First-principles data

| formula | symmetry | case | functional | remark | result |
|---|---|---|---|---|---|
| Ac2BiTe | Pmmn | - | r²SCAN | 97% if the elements aren't told apart | percentage of total facet area from the dominant form in the equilibrium morphology 63 % |
| MgCdTe2 | P-4m2 | - | vdW-DF3-opt2 | - | volume 34 Å^3/atom |
| NaPaO3 | Pm-3m | - | r²SCAN | - | volume 16 Å^3/atom |
| NaGaO2 | Pbca | Al interstitial | r²SCAN | with the framework broken | binding energy Eb of one inserted Al atom -2.12 eV |
| Ca2Pd3Au4 (100) | Fmmm | - | r²SCAN | - | WF 4.1 eV |
| Ag2SiO3 | P2_12_12_1 | - | derived from HSE06, and from the study of doping limits (r2SCAN, against HSE06's band edges) | - | energy difference between the n-type and p-type doping limits 2.12 eV |
| Lu8TiGe3O20 | P1 | no spin | r²SCAN | - | volume 14 Å^3/atom |
| LaPd2Ga | Pna21 | neutral Ga vacancy | r²SCAN | - | ΔM_tot per vacancy 0.00 μB |